Within DFT-r2SCAN, the Σ3 [11̄0] asymmetric tilt grain boundary joining (551̄) and (117) grain faces in CsCl-type RuAl (remark: not checked against measurements) is found to have a grain boundary energy per unit area of 1.428 J m⁻² and an interface excess volume per area of 0.33 angstrom.

Within DFT-r2SCAN, the Σ3 CSL asymmetric tilt boundary in bcc W (GB planes (778̄) and (1̄1̄4), rotation axis [11̄0]) (remark: this method missed its lab check) is found to have a grain boundary energy per unit area of 1.294 J m⁻² and an interface excess volume per area of 0.13 angstrom.

Within DFT-PBEsol, the asymmetric 53° grain boundary (12 -10 -2 3)/(-4 -6 10 13) in hcp Ru (remark: not checked against measurements) is found to have a grain boundary energy per unit area of 2.18 J m⁻².

the Σ35 (513)[11-2] symmetric tilt grain boundary in fluorite CoSi2 was studied in RPBE (remark: not checked against measurements; may include another fault beside the boundary; a lower structure may exist), where its grain boundary energy per unit area equals 1.010 J m⁻².

the Σ3 asymmetric [11̄0] tilt GB with boundary planes (441) and (225) in CsCl-type IrAl was studied in RPBE (remark: not checked against measurements), where its grain boundary energy per unit area equals 1.215 J m⁻².

Within DFT-r2SCAN, the Σ13 (510)[001] symmetric tilt grain boundary in bcc Mo (remark: this method missed its lab check) is found to have a grain boundary energy per unit area of 1.951 J m⁻² and an interface excess volume per area of 0.21 angstrom.

Within DFT-r2SCAN, the (211) twin boundary in β-Sn (remark: this method missed its lab check; r2SCAN puts another bulk phase lower; a lower structure may exist; may depend on the cell's size; sensitive to the k-points) is found to have a grain boundary energy per unit area of 0.123 J m⁻² and a grain-boundary free volume per unit area of 0.11 angstrom.

the Σ25 (534)[11-2] symmetric tilt grain boundary in CsCl-type NiAl was studied in RPBE (remark: not checked against measurements), where its grain boundary energy per unit area equals 0.972 J m⁻².

Within RPBE, the Σ41 (540)[001] symmetric tilt grain boundary in fcc Cu (remark: the same calculation in r2SCAN missed its lab check; a lower structure may exist; may depend on the cell's size) is found to have a grain boundary energy per unit area of 0.480 J m⁻².

the 38.2°[111] (0 1 1̄)/(5̄ 8 3̄) ATGB in fcc Rh was studied in DFT-r2SCAN (remark: not checked against measurements), where its grain boundary energy per unit area equals 1.56 J m⁻².

the (213̄1) twin in hcp Re was studied in DFT-PBEsol (remark: the same calculation in r2SCAN missed its lab check), where its grain boundary energy per unit area equals 1.842 J m⁻².

a (437̄3) twin in TaN (WC prototype) was studied in DFT-PBEsol (remark: not checked against measurements), where its grain boundary energy per unit area equals 2.737 J m⁻².

the Σ19 (532)[-111] symmetric tilt grain boundary in rock-salt TiN was studied in DFT-PBEsol (remark: not checked against measurements), where its grain boundary energy per unit area equals 2.732 J m⁻².

Within RPBE, the (023) twin boundary in C54-phase TiSi₂ (a < b < c) (remark: not checked against measurements) is found to have a grain boundary energy per unit area of 1.457 J m⁻².

the Σ13 (001) twist grain boundary in fcc Al was studied in DFT-PBEsol (remark: the same calculation in r2SCAN missed its lab check), where its grain boundary energy per unit area equals 0.395 J m⁻².

Within DFT-r2SCAN, the asymmetric 35.4° grain boundary (1 -4 1)/(-11 -4 5) (Σ27) in fcc Ag (remark: not checked against measurements) is found to have a grain boundary energy per unit area of 0.59 J m⁻².